First-principles data

When O-site C neighboring interstitial K (C_O–K_i) in α-quartz silica (charge +1, spin 1, about C1 symmetry, nucleus: O with 2 Si at 1.61 to 1.62 Å, 2.71 Å from the atom with the most spin) is calculated with HSE06, the isotropic ¹⁷O HFCC is -9.25 MHz, the anisotropic ¹⁷O hyperfine coupling constant b (A∥ = a + 2b) is -3.16 MHz, the CQ(¹⁷O) is -5.46 MHz, the EFG asymmetry parameter η is 0.25, the integrated spin magnetization in the atom's Voronoi volume is 0.043 electrons and the spin-up minus spin-down s occupation in the atom's PAW sphere is 0.002 electrons.
When Al-site Ga neighboring an O monovacancy (Ga_Al–V_O) in theta-aluminum oxide (charge +1, spin 1/2, on the Al site with 4 O at a mean 1.77 Å and the O site with 3 Al at a mean 1.83 Å, about Cs symmetry, nucleus: O with 3 Al at 1.77 to 1.89 Å, 3.39 Å from the atom with the most spin, mean of 2 alike) is calculated with r2SCAN on HSE06 geometries (remark: this charge is never the stable one; in a test radical the isotropic part was over 25% off the all-electron value), the isotropic ¹⁷O HFCC is -6.97 MHz and the anisotropic ¹⁷O hyperfine coupling constant b (A∥ = a + 2b) is -2.14 MHz.
We ran PBEsol on HSE06 geometries on interstitial O next to interstitial O in HfO2 (Pca21) (charge +1, spin 1/2, about C1 symmetry, nucleus: O with 1 O at 1.32 Å and 2 Hf at 2.15 to 2.18 Å, part of the defect and with the most spin) (remark: this charge is never the stable one; the electron may be partly the host's own) and found that its isotropic ¹⁷O HFCC is -19.9 MHz, its anisotropic ¹⁷O hyperfine coupling constant b (A∥ = a + 2b) is -71.3 MHz and its integrated spin magnetization in the atom's Voronoi volume is 0.401 electrons.
We ran HSE06 on Ga-site Li neighboring Ga-site Ti (Li_Ga–Ti_Ga) in monoclinic gallium(III) oxide (charge +2, spin 3/2, on the Ga site with 4 O at a mean 1.84 Å and the Ga site with 6 O at a mean 2.00 Å, about Cs symmetry, nucleus: O with 3 Ga at 1.86 to 1.99 Å, 4.9 Å from the atom with the most spin, mean of 2 alike) (remark: the ground state is unsure) and found that its isotropic ¹⁷O HFCC is -12.9 MHz, its anisotropic ¹⁷O hyperfine coupling constant b (A∥ = a + 2b) is -8.48 MHz, its CQ(¹⁷O) is 3.13 MHz, its EFG asymmetry parameter η is 0.02, its integrated spin magnetization in the atom's Voronoi volume is 0.144 electrons and its spin-up minus spin-down s occupation in the atom's PAW sphere is 0.006 electrons.
We ran PBEsol on HSE06 geometries on Sn-site Mn (Mn_Sn) in rutile tin dioxide (P42/mnm) (charge -1, spin 2, about C2h symmetry, nucleus: O with 2 Sn at 2.00 to 2.01 Å and 1 Mn at 2.12 Å, 2.12 Å from the atom with the most spin, mean of 2 alike) and found that its isotropic ¹⁷O HFCC is -9.26 MHz, its anisotropic ¹⁷O hyperfine coupling constant b (A∥ = a + 2b) is -1.13 MHz, its CQ(¹⁷O) is 5.82 MHz and its integrated spin magnetization in the atom's Voronoi volume is 0.061 electrons.
When Hg on Zr's site in monoclinic ZrO2 (P21/c) (charge -1, spin 1/2, about C1 symmetry, nucleus: O with 2 Zr at 2.08 to 2.11 Å and 1 Hg at 2.20 Å, with the most spin) is calculated with HSE06 (remark: this charge is never the stable one), the isotropic ¹⁷O HFCC is -50.7 MHz, the anisotropic ¹⁷O hyperfine coupling constant b (A∥ = a + 2b) is -62.4 MHz, the CQ(¹⁷O) is -8.32 MHz, the EFG asymmetry parameter η is 0.33, the integrated spin magnetization in the atom's Voronoi volume is 0.384 electrons and the spin-up minus spin-down s occupation in the atom's PAW sphere is 0.009 electrons.
When Ge on Y's site next to a vacancy of O in cubic Y2O3 (Ia-3) (charge 0, spin 1/2, on the Y site with 6 O at a mean 2.28 Å, about C1 symmetry, nucleus: O with 1 Ge at 1.92 Å and 3 Y at 2.32 to 2.43 Å, 1.92 Å from the atom with the most spin) is calculated with PBEsol on HSE06 geometries (remark: this charge is never the stable one), the isotropic ¹⁷O HFCC is -7.90 MHz, the anisotropic ¹⁷O hyperfine coupling constant b (A∥ = a + 2b) is -6.95 MHz, the CQ(¹⁷O) is -2.87 MHz and the integrated spin magnetization in the atom's Voronoi volume is 0.044 electrons.
When Si-site P neighboring Si-site P (P_Si–P_Si) in zircon (ZrSiO4) (charge +1, spin 1/2, about Cs symmetry, nucleus: O with 1 P at 1.52 Å and 2 Zr at 2.27 to 2.34 Å, 2.27 Å from the atom with the most spin) is calculated with r2SCAN on HSE06 geometries (remark: this charge is never the stable one; in a test radical the isotropic part was over 25% off the all-electron value), the isotropic ¹⁷O HFCC is 3.04 MHz and the anisotropic ¹⁷O hyperfine coupling constant b (A∥ = a + 2b) is -0.38 MHz.